Calculated properties

When MgYAuPb intermetallic [F-43m] (+2% biaxial strain in the (001) plane, other dimensions held) is calculated with MS2, the energy relative to the unstrained cell is 7.244 meV/atom and the mean in-plane stress, positive in tension is 2.628 GPa.
We ran PET-OMAD-S+D3(BJ) (machine-learned potential) on ordered W0.5Mo0.5S2 [Cm] (-1.2% biaxial strain in the (100) plane) and found that its energy relative to the unstrained cell is 4.853 meV/atom and its mean in-plane stress, positive in tension is -4.034 GPa.
We ran GFN1-xTB (tight binding) on B2NP [R3m] (-0.8% biaxial strain in the (11-20) plane) and found that its energy relative to the unstrained cell is 2.033 meV/atom and its mean in-plane stress, positive in tension is -4.597 GPa.
When PtNi3GeSi3 [Pm] (+1.5% uniaxial strain along [100]) is calculated with LDA (remark: doubtful), the energy relative to the unstrained cell is 1.759 meV/atom.
When anatase TiO2 (+2% uniaxial strain along [001]) is calculated with PBE, the energy relative to the unstrained cell is 1.315 meV/atom and the uniaxial stress, positive in tension is 2.042 GPa.
We ran PET-OMAD-S+D3(BJ) (machine-learned potential) on ordered In0.75Ga0.25Se [P3m1] (-1% biaxial strain in the (0001) plane) and found that its energy relative to the unstrained cell is 1.498 meV/atom and its mean in-plane stress, positive in tension is -0.928 GPa.
We ran LDA on C [R-3m] (-3% biaxial strain in the (0001) plane) and found that its energy relative to the unstrained cell is 69.86 meV/atom and its mean in-plane stress, positive in tension is -43.99 GPa.
When LaLuO3 [P21/m] (-1.2% biaxial strain in the (100) plane) is calculated with PET-OMat-S+D3(BJ) (machine-learned potential), the energy relative to the unstrained cell is 3.102 meV/atom and the mean in-plane stress, positive in tension is -2.943 GPa.
When MgLa2WO6 [R-3] (+2.4% biaxial strain in the (11-20) plane) is calculated with r2SCAN, the energy relative to the unstrained cell is 11.46 meV/atom and the mean in-plane stress, positive in tension is 5.825 GPa.
We ran r2SCAN on BaSrTi2O6 [Amm2] (+2.4% biaxial strain in the (001) plane, other dimensions held) and found that its energy relative to the unstrained cell is 16.41 meV/atom and its mean in-plane stress, positive in tension is 8.233 GPa.
We ran PBEsol on ordered Mg0.25Zn0.75O [P-4m2] (+4.5% uniaxial strain along [110]) and found that its energy relative to the unstrained cell is 4.791 meV/atom and its uniaxial stress, positive in tension is 3.186 GPa.
We ran MACE-MPA-0 (machine-learned potential) on Cd2PtZn intermetallic [P4/mmm] (-1.2% biaxial strain in the (001) plane) and found that its energy relative to the unstrained cell is 1.615 meV/atom and its mean in-plane stress, positive in tension is -1.173 GPa.
When ScMnNi2P2 (scandium manganese nickel phosphide) [Pmn21] (+3% biaxial strain in the (001) plane) is calculated with SevenNet-0 (machine-learned potential), the energy relative to the unstrained cell is 11.45 meV/atom and the mean in-plane stress, positive in tension is 4.577 GPa.
We ran MACE-MPA-0 (machine-learned potential) on Ag9InSnBi [Amm2] (+0.75% uniaxial strain along [100]) and found that its energy relative to the unstrained cell is 0.097 meV/atom and its uniaxial stress, positive in tension is 0.211 GPa.
We ran PBE+D3(BJ) on ZrSnS4 (zirconium tin sulfide) [P3m1] (+4.5% shear strain between [1-100] and [0001]) and found that its energy relative to the unstrained cell is 1.050 meV/atom and its shear stress is 0.257 GPa.
We ran PBEsol on NaCuSe [P4/nmm] (+2% uniaxial strain along [110], other dimensions held) and found that its energy relative to the unstrained cell is 1.286 meV/atom and its uniaxial stress, positive in tension is 1.235 GPa.